PET-OMat-S+D3(BJ) (machine-learned potential) gives Ba5Se4Te in I4/m a bulk modulus of 36 GPa.
PET-MAD-S 1.6 (machine-learned potential) predicts that MgZnSe2 in R-3m has an enthalpy of formation of -0.98 eV per atom.